First-principles data

formula & case & method & remark & Al 2p3/2 chemical shift referenced to the substrate's own Al 2p3/2 line [eV] \\
\hline
bare α-Al2O3(0001) & surface Al atom (bonded to 3 O, and to F of the adsorbate; 0.4 Å above the adsorbate-free surface's top heavy atom) beside reacted SF4 (split into F3S (on O) and F (on Al)), coverage 0.73 per nm² & PBEsol ΔSCF on r²SCAN+rVV10 geometries & its lab check passed, but had no case like this; other products may be lower & -0.53 \\